| formula | space group | case | method | result |
|---|---|---|---|---|
| monoclinic Sb6ScY5 | C2/m, no. 12 | (001)-plane biaxial strain: +0.75% | r2SCAN meta-GGA | longest distance from Sc to its first shell of neighbours 3.026 Å; strain normal to the (001) plane -0.679 % |
| monoclinic Cu6GeSc2 | C2/m, no. 12 | under 9 GPa | r2SCAN meta-GGA | longest distance from Sc to its first shell of neighbours 3.324 Å; change in volume -6.149 % |
| CrB-type ScSi | Cmcm, no. 63 | under 2 GPa | r2SCAN meta-GGA | longest distance from Sc to its first shell of neighbours 2.939 Å; change in volume -1.783 % |
| monoclinic InN8ScY6 | P2/m, no. 10 | (100)-plane biaxial strain: -1.5% | r2SCAN meta-GGA | longest distance from Sc to its first shell of neighbours 2.381 Å; strain normal to the (100) plane 0.990 % |
| Ga2Sc3N5 | C2/m | +2% biaxial strain in the (010) plane | r2SCAN meta-GGA | longest distance from Sc to its first shell of neighbours 2.309 Å; strain normal to the (010) plane -1.483 % |
| orthorhombic LaP4ScY2 | Imma, no. 74 | (001)-plane biaxial strain: -0.75% | r2SCAN meta-GGA | longest distance from Sc to its first shell of neighbours 2.853 Å; strain normal to the (001) plane 0.444 % |
| La2Sc4As2S | Cm | -1.6% biaxial strain in the (001) plane | r2SCAN meta-GGA | longest distance from Sc to its first shell of neighbours 3.070 Å; strain normal to the (001) plane 1.445 % |
| LaYScGaC | Pmmm | +1.6% biaxial strain in the (001) plane | r2SCAN meta-GGA | longest distance from Sc to its first shell of neighbours 2.305 Å; strain normal to the (001) plane -0.803 % |
| orthorhombic Bi3Sc4Se | Cmmm, no. 65 | under 1.5 GPa | r2SCAN meta-GGA | longest distance from Sc to its first shell of neighbours 2.997 Å; change in volume -2.116 % |
| monoclinic SSc4Se5 | C2/m, no. 12 | +2.4% uniaxial strain parallel to [100] | r2SCAN meta-GGA | longest distance from Sc to its first shell of neighbours 2.877 Å; mean transverse strain -0.619 % |
| orthorhombic C2ScTa | Pmmn, no. 59 | -1% uniaxial strain parallel to [100] | r2SCAN meta-GGA | longest distance from Sc to its first shell of neighbours 2.352 Å; mean transverse strain 0.196 % |
| ScSb3Se4TeS | Pm | at 3 GPa | HSE06+D3 | longest distance from Sc to its first shell of neighbours 2.747 Å; change in volume -8.789 % |
| Sc3Fe2RuSi3 | Amm2 | -3.6% biaxial strain in the (001) plane | DFT (PBEsol) | longest distance from Sc to its first shell of neighbours 2.991 Å; strain normal to the (001) plane 3.038 % |
| GeSc2S2Te2 | Imm2 | +0.75% uniaxial strain along [010] | r2SCAN meta-GGA | longest distance from Sc to its first shell of neighbours 2.971 Å; mean transverse strain -0.075 % |
| orthorhombic S3Sc2 | Fddd, no. 70 | (001)-plane biaxial strain: +2.4% | HSE06 hybrid DFT | longest distance from Sc to its first shell of neighbours 2.669 Å; strain normal to the (001) plane -1.118 % |
| monoclinic AsS4Sc4 | C2/m, no. 12 | +4.5% uniaxial strain parallel to [100] | r2SCAN meta-GGA | longest distance from Sc to its first shell of neighbours 2.704 Å; mean transverse strain -0.918 % |